Computed values

monolayer of MoS2, then modified (S replaced by Cl: 2.9 per nm²), recoil ejection of MoCl from the surface, kick along the outward normal to the group MoCl as a whole with ligands that it shared with its neighbours, which has 4 Mo-S, 1 Mo-Cl and 2 Cl-Mo bonds to the surface and whose Mo lies 1.90 Å below the highest atom, 1.40 nm² cell at 0 K / DFT-r2SCAN / ⟨d(Mo-S)⟩ to the surface before the kick: 2.38 Å / Mo–Cl internuclear separation for the bond holding it to the surface before the recoil is applied: 2.63 Å / ⟨d(Cl-Mo)⟩ to the surface before the kick: 2.54 Å / pre-kick Mo-Cl bond length in the group: 2.60 Å / sum of Bader charges over the group's atoms prior to recoil: 0.57 e / Bader effective charge of the struck molybdenum atom before momentum transfer: 1.08 e